At the rev-vdW-DF2 level, the reaction Rh(acac)(cod)* → Rh(cod)* + acac* on Rh(111) precovered with 5.1 O per nm² (1.57 nm² cell, acac: acetylacetonate, cod: 1,5-cyclooctadiene) (remark: this method missed its lab check on clean surfaces' barriers; DFT didn't follow the whole path; the clean surface's value is doubtful) shows a change in transition-state energy from the clean surface, with both energies relative to the gas of 0.81 eV.
At the RPBE//rev-vdW-DF2 level, the reaction HI* → H* + I* on Ru(0001) precovered with 1.9 (EtCp) per nm² (cell cross-section 1.59 nm^2) (remark: the clean surface's value is doubtful; the clean surface's cell may differ in width) shows a change in transition-state energy from the clean surface, with both energies relative to the gas of 0.75 eV.
At the RPBE//rev-vdW-DF2 level, the reaction Mo(CH2CHCH2)Cp(CO)2* → Mo(CH2CHCH)Cp(CO)2* + H* on Mo(110) precovered with 9.1 CO per nm² (cell cross-section 1.75 nm^2) shows a change in transition-state energy from the clean surface, with both energies relative to the gas of 3.26 eV.